When α-germanium telluride (R3m, rhombohedral) (+1% uniaxial deformation along [1-100]) is calculated with PBEsol, the theoretical smallest direct gap is 0.512 eV.
We ran SevenNet-0 (machine-learned potential) on Mn<sub>2</sub>Ge (P6<sub>3</sub>/mmc, hexagonal) and found that its volume is 12.8 Å³/atom.
When GaAlSeS (P3m1) (-1% biaxial strain in the (0001) plane) is calculated with PBEsol+D3(BJ), the energy relative to the unstrained cell is 1.841 meV/atom and the mean in-plane stress, positive in tension is -1.297 GPa.
When CdSnF<sub>6</sub> (Fm-3m, cubic) (at p = 16 GPa) is calculated with r2SCAN, the lowest optical phonon at the zone centre (negative if imaginary) is -154.8 cm⁻¹, the mean electronic relative permittivity is 2.030, the long-wavelength refractive index (mean over directions) is 1.425 and the birefringence (extraordinary less ordinary index) is 0.000.
We ran LDA on ordered Mg<sub>0.5</sub>Cd<sub>0.5</sub>SnO<sub>3</sub> (Pm, monoclinic) and found that its theoretical band gap is 1.26 eV.
We ran PBEsol on HfZrP2S2 (Imm2) and found that its volume is 17.2 Å³/atom.
When ordered Ta<sub>0.5</sub>Nb<sub>0.5</sub>P (Pmm2, orthorhombic) is calculated with HSE12s, the bulk modulus is 221 GPa.
When HfCo<sub>2</sub>In (Fm-3m, cubic) is calculated with r2SCAN, the density of states within about 0.2 eV of the Fermi level is 0.478 states/eV per atom, the mean Fermi velocity is 3.805 10⁵ m/s, the spin polarisation near the Fermi level is 15.29 % and the largest spin moment on one atom is 0.888 μB.
We ran HSE06 on BeCdO<sub>2</sub> (P-4m2, tetragonal) and found that its volume is 10.8 Å³/atom.
When LaAuSe<sub>2</sub> (Pnnm, orthorhombic) (-1.5% (010) biaxial strain) is calculated with HSE06 (remark: without LO-TO splitting), the highest zone-center phonon is 230 cm-1.
We ran r2SCAN on BaB2PbO6 (R-3) and found that its lowest optical phonon at the zone centre (negative if imaginary) is 79.12 cm⁻¹.
We ran PBEsol on K2NaI2Br (Immm) and found that its mean electronic relative permittivity is 2.965 and its long-wavelength refractive index (mean over directions) is 1.722.